Simulation summary

1. amorphous phase of InGaZnO₄ (3 K/ps quench), Ga atom (bonded to 4 O; 3.21 Å from the defect) at interstitial H (charge -1; as a hydroxyl; nearest metals Ga at 2.4 Å, In at 2.7 Å, Ga at 2.7 Å, In at 2.9 Å and Ga at 3.2 Å): r²SCAN (remark: such values missed their lab check; a learned potential made the glass; it may ionize in a larger cell; metals trap two of the electrons, and in HSE06 such forms are almost never as stable as charge +1) ⁷¹Ga NMR quadrupolar coupling parameter C_Q 11.8 MHz, electric field gradient asymmetry parameter 0.52